First-principles data

Hf2RuAu6 (#12) was studied in DFT (PBEsol), where its formation energy equals -0.41 eV/atom.
Ti3Cu2Al4 (#12) was studied in optB88-vdW (remark: doubtful: it includes the strain energy of another functional's geometry), where its formation energy equals -0.35 eV/atom.